DFT results

Within LAK, Al6Fe (Cmcm, no. 63) is found to have a R at 589 nm of 60.57 %, a refractive index at 589 nm of 4.556, an imaginary part of the refractive index at 589 nm of 3.918, a refractive index at 193 nm of 0.638 and an imaginary part of the refractive index at 193 nm of 2.702. CaF6Ni2 (C2/m, no. 12) was studied in DD-RSH-CAM, where its R at 589 nm equals 1.968 %, its refractive index at 589 nm equals 1.326, its imaginary part of the refractive index at 589 nm equals 0.000, its refractive index at 193 nm equals 1.348 and its imaginary part of the refractive index at 193 nm equals 0.000. Rh3CoAl4 (P4/mmm) was studied in SCAN, where its R at 589 nm equals 48.37 %, its refractive index at 589 nm equals 2.806, its imaginary part of the refractive index at 589 nm equals 2.693, its refractive index at 193 nm equals 2.557 and its imaginary part of the refractive index at 193 nm equals 1.540. Within r2SCAN+D3(BJ), a Mn substitutional on Ge in GeS2 (P4_2/nmc, no. 137) (1 in 8) is found to have a R at 589 nm of 20.10 %, a refractive index at 589 nm of 2.612 and a refractive index at 193 nm of 2.026.